Crystal; Symmetry; Theory; Curie Weiss temperature [K]
EuI2·2H2O; C2/c; r2SCAN+U; -1.8
Al2MnCr3; P4mm; DFT (r2SCAN); -3150
FeCr2V; F-43m; DFT (r2SCAN); -3830
Fe2Ba3O7; I4/mmm; DFT (r2SCAN); 639
FeMnY2Ge2C; Cm; DFT (r2SCAN); -802
FeMnSrP2; I-4m2; DFT (r2SCAN); -2320
GaPtPdNi; F-43m; DFT (r2SCAN); 21
Zr6NiCl15; Im-3m; DFT (r2SCAN); 48